We ran r2SCAN on the (010) surface of CoNiSi2 [Pmn21] (10.4 Å film) and found that its D(E) averaged from about 0.2 eV below to about 0.2 eV above EF is 0.663 states/eV per atom.

We ran PBEsol on Co2Fe3 [R-3m] and found that its D(E) averaged from about 0.2 eV below to about 0.2 eV above EF is 0.803 states/eV per atom, its spin polarisation in the vicinity of the Fermi level is -60.19 % and its largest atomic spin magnetic moment is 2.595 μB.